Simulation summary

DFT (r2SCAN) predicts that the point defect Li_Mg (next to 1 Au, 8 Mg and 3 Pt) in Mg7Pt2Au2 (Imm2, orthorhombic) (2.86% Li doping) has a lattice parameter a of 4.330 Å, a b lattice parameter of 12.35 Å, a lattice parameter c of 7.425 Å, a mean dopant–neighbour distance over the 12 closest atoms of 2.898 Å and a ΔV/V (per-atom volumes) of -0.629 %.
vdW-DF2 predicts that the point defect Bi_Pt (site 4 of 4) in a sheet of Pt4S3Se5 (8.33% Bi doping) has a theoretical largest Eg near the Fermi energy of 0.650 eV and a theoretical energy gap between occupied and unoccupied states of 0.147 eV.
DFT (LDA) gives the KYTe2(10-10) surface (R-3m, rhombohedral) (5.1 Å thick) a valence band maximum below the vacuum level of 4.16 eV.
DFT (LDA) gives the Ti2NbSn(001) surface (Cmcm, orthorhombic) (9.4 Å thick) (remark: doubtful: it includes the strain energy of another functional's geometry) a specific surface energy of 2.09 J m-2.